Simulation summary

1. Na2Pt2Ge (space group C2/c): r2SCAN, from the optical spectrum Drude plasma frequency 2.84 eV
2. Ba2NbO4 (space group I4/mmm): r2SCAN ΔR between polarizations at 633 nm 10 points, imaginary part of the interband dielectric function averaged over 800–2500 nm 3.1, volume-normalized absorption cross-section of a small spherical particle in water, averaged over λ = 700–1350 nm 23.9 μm² per μm³, volume-normalized absorption cross-section of a small spherical particle in water, averaged over λ = 400–700 nm 2.8 μm² per μm³